{"compound": "Cu2InAl3", "space_group": "Fmm2", "system": "(110) surface, 8.6 Å film", "method": "rVV10", "work function [eV]": 4.34}
{"compound": "CaInAl₂As", "space_group": "No. 156", "method": "DFT (PBE)", "density of states within about 0.2 eV of the Fermi level [states/eV per atom]": 0.393}
{"compound": "alpha-LiBO₂", "system": "(010) surface plane, 8.7 Å film", "method": "HSE06@PBE", "ionization energy [eV]": 7.77}
{"compound": "WMoS₂Te₂", "space_group": "No. 8", "method": "PBE0@PBE", "calculated band gap [eV]": 1.60}
{"compound": "SnSi₂", "space_group": "No. 141", "system": "(100) surface plane, 4.1 Å film, hydrogen-capped", "method": "HSEsol", "calculated band gap [eV]": 2.00}
{"compound": "BaSrNiAsO6", "space_group": "F-43m", "system": "neutral Ba vacancy, 40-atom cell", "method": "DFT (PBEsol)", "remark": "doubtful", "density of states within about 0.4 eV of the Fermi level [states/eV per atom]": 0.579}
{"compound": "ZrSn₂S₆", "space_group": "No. 164", "system": "Hf substituting for Zr (Hf_Zr), 1 in 4", "method": "PBE+D3(BJ)", "lattice constant a [Å]": 3.655, "lattice constant c [Å]": 17.35, "mean distance from the doped site to its 6 nearest neighbours [Å]": 2.543, "change in volume per atom [%]": -0.057}
{"compound": "NaLiTaNbO₆", "space_group": "No. 146", "method": "DFT (PBE)", "shear modulus (Hill average) [GPa]": 33.36, "Young's modulus (Hill average) [GPa]": 83.95, "elastic constant C11 [GPa]": 207.2, "elastic constant C12 [GPa]": 99.08, "elastic constant C13 [GPa]": 13.81, "elastic constant C33 [GPa]": 41.56}
{"compound": "ordered InAs₀.₂Sb₀.₈", "space_group": "No. 119", "system": "Ti substituting for In (Ti_In) (site 3 of 3), 20% Ti", "method": "DFT (PBE)", "lattice constant a [Å]": 4.604, "lattice constant c [Å]": 32.31, "mean distance from the doped site to its 4 nearest neighbours [Å]": 2.734, "change in volume per atom [%]": -2.469}
{"compound": "rock-salt TiN", "space_group": "No. 225", "system": "S substituting for N (S_N), 1 in 16", "method": "DFT (PBE)", "density of states within about 0.4 eV of the Fermi level [states/eV per atom]": 0.408}
{"compound": "Ir₄C", "space_group": "No. 221", "method": "optB88-vdW", "remark": "doubtful: it includes the strain energy of another functional's geometry", "formation energy [eV per atom]": 0.62}
{"compound": "NbMoSSe₃", "space_group": "No. 156", "system": "Br substituting for Se (Br_Se) (site 1 of 3), 1 in 12", "method": "optB88-vdW", "substitution energy [eV]": 0.25}
{"compound": "diamond-cubic Ge", "system": "(110) surface plane, 4.0 Å film, hydrogen-capped", "method": "PET-OMat-S (machine-learned potential)", "surface energy relative to the bulk and H2 molecules [J/m²]": 0.239}
{"compound": "sanmartinite (ZnWO₄)", "system": "(001) surface plane, 10.0 Å film", "method": "HSE06@PBE", "calculated smallest direct gap [eV]": 5.375}
{"compound": "B2 RuAl", "space_group": "Pm-3m", "system": "neutral Al vacancy, 32-atom cell", "method": "DFT (PBEsol)", "mean outward shift of the defect site's first shell of neighbours [Å]": -0.069, "largest shift of a host atom [Å]": 0.069}
{"compound": "MgB₂Si₂", "space_group": "No. 14", "system": "neutral vacancy on the Mg sublattice (V_Mg), 30-atom cell, from the pure elements", "method": "r2SCAN meta-GGA", "formation energy [eV]": 2.29}